Simulation summary

L12 TiAl3 (space group Pm-3m) (+0.75% biaxial strain in the (001) plane) was studied in DFT-LDA, where its electronic density of states near the Fermi level (within about 0.2 eV) equals 0.602 states/eV per atom and its ⟨v$_F$⟩ equals 5.138 10⁵ m/s.

Sc$_2$MoS (space group R$\bar{3}$m) was studied in MGGAC, where its electronic density of states near the Fermi level (within about 0.2 eV) equals 0.645 states/eV per atom, its ⟨v$_F$⟩ equals 2.631 10⁵ m/s, its spin polarization near E$_F$ equals -5.08 % and its largest atomic spin magnetic moment equals 0.798 μ_B.

Rh$_2$CoPb (space group I4/mmm) was studied in MVS, where its electronic density of states near the Fermi level (within about 0.2 eV) equals 1.064 states/eV per atom, its ⟨v$_F$⟩ equals 2.555 10⁵ m/s, its spin polarization near E$_F$ equals -69.80 % and its largest atomic spin magnetic moment equals 2.102 μ_B.

RuCo7 (space group P-6m2) was studied in r2SCAN+rVV10, where its electronic density of states near the Fermi level (within about 0.2 eV) equals 0.851 states/eV per atom, its spin polarization near E$_F$ equals -60.23 % and its largest atomic spin magnetic moment equals 1.930 μ_B.

Within DFT-LDA, MnTe (space group P42/mnm) (remark: not the ground state) is found to have an electronic density of states near the Fermi level (within about 0.2 eV) of 0.411 states/eV per atom, a spin polarization near E$_F$ of -59.04 % and a largest atomic spin magnetic moment of 4.241 μ_B. Experiment gives MnTe (NiAs type, P63/mmc) an ordered moment of 5 μB (for Mn).

moncheite (platinum ditelluride) (-1% biaxial strain in the (0001) plane) was studied in DFT (PBEsol) (remark: doubtful: it relaxed to a cell whose proportions differ from the given one's by over 8%), where its electronic density of states near the Fermi level (within about 0.2 eV) equals 0.447 states/eV per atom, its ⟨v$_F$⟩ equals 5.514 10⁵ m/s, its energy relative to the unstrained structure equals 2.712 meV per atom and its mean in-plane normal stress in the tension-positive convention equals -1.721 GPa.

Within r2SCAN meta-GGA, Zr$_3$NbCN$_3$ (space group P4/mmm) is found to have an electronic density of states near the Fermi level (within about 0.2 eV) of 0.352 states/eV per atom.

SnWSSe$_3$ (space group Pm) was studied in rVV10, where its electronic density of states near the Fermi level (within about 0.2 eV) equals 0.233 states/eV per atom.